Computed values

HSE predicts that one N atom replacing one O atom in amorphous In-Ga-Zn oxide (In:Ga:Zn atomic ratio 3:1:1) (where the host O had bonds of 1.91 Å to Zn and 2.02 and 2.03 Å to In, Fermi level at the bottom of the conduction band, with respect to 1/2 N₂ and 1/2 O₂) (remark: a learned potential made the glass; not checked against measurements, and a related check on crystals missed; one site in one model) has an E^f (q = +1) of 5.09 eV and an E^f (q = -1) of 4.15 eV.
optB86b-vdW on r2SCAN geometries gives a neutral Si vacancy in WSi2 [I4/mmm] (rich limits set by the pure elements or spontaneous vacancies, ignoring other compounds) (remark: not checked against measurements; may not be converged with the cell's size) an E_f (W-rich) of 1.48 eV and an E_f (Si-rich) of 1.94 eV.
rev-vdW-DF2 predicts that CHOH adsorbed on the Si-terminated Mo₃Si(110) surface (remark: this method missed its lab check) has an E_f [CH₄(g)/H₂O(g)/H₂(g) reference] of 1.47 eV.
r2SCAN+rVV10//rev-vdW-DF2 predicts that the CHCHCHCHC adsorbate on Ni(111) (remark: the same calculation in rev-vdW-DF2 missed its lab check) has an E_form using CH₄ gas and H₂ gas as references of 5.70 eV.
HSE predicts that O-vacancy defect in a-In-Ga-Zn-O of metal composition In:Ga:Zn = 2:3:1 (atomic) (average over 3 sites with 2 In + 1 Ga around the O site, EF at the CBM, relative to ½O₂) (remark: a learned potential made the glass; not checked against measurements; some of its traps are shallow in r2SCAN, and may ionise in a larger cell) has an E^f (q = 0) of 2.98 eV.
rev-vdW-DF2 predicts that AlClI adsorbed on Al-terminated Al3Ti(110) (remark: this method missed its lab check) has a ΔE_form (ref. Al(s), HCl(g), HI(g), H₂(g)) of -3.52 eV.
RPBE//rev-vdW-DF2 gives cyclo[CCH(O)CH2CH2CCHCHCH] adsorbed on Rh(111) (remark: the same calculation in rev-vdW-DF2 missed its lab check) an E_f [H₂O(g)/CH₄(g)/H₂(g) reference] of 10.57 eV.
RPBE//rev-vdW-DF2 predicts that C2 adsorbed on N/Ti-terminated TiN(100) (remark: the same calculation in rev-vdW-DF2 missed its lab check) has an E_form using CH₄ gas and H₂ gas as references of 5.75 eV.
RPBE//rev-vdW-DF2 predicts that CH₃CO on the Ru/Si-terminated CsCl-type RuSi(110) surface (remark: the same calculation in rev-vdW-DF2 missed its lab check) has an E_f [CH₄(g)/H₂O(g)/H₂(g) reference] of 2.76 eV.
r2SCAN+rVV10//rev-vdW-DF2 predicts that Cu(CH₃) on Al-terminated θ-CuAl₂(001) (remark: the same calculation in rev-vdW-DF2 missed its lab check) has a ΔEf (vs. Cu(s), CH₄(g), H₂(g)) of 0.85 eV.
optB88-vdW//rev-vdW-DF2 gives MoO2(CH3)Cl adsorbed on Mo(110) (remark: the same calculation in rev-vdW-DF2 missed its lab check) a formation energy referenced to solid Mo and gas-phase CH₄, HCl, H₂O and H₂ of -3.78 eV.
optB88-vdW//rev-vdW-DF2 predicts that atomic hydrogen on the silicon-terminated (112) face of tetragonal MoSi₂ precovered with chlorine at 8.1 atoms/nm² (in-plane cell area 1.24 nm²) (remark: the same calculation in rev-vdW-DF2 missed its lab check on clean surfaces; the surface itself rearranges; the layer has a lower arrangement that the search missed; may include a further rebuilding of the surface) has a formation energy w.r.t. H₂ gas of -0.14 eV and an adsorption energy penalty vs. the clean surface (positive = weaker binding) of 0.39 eV.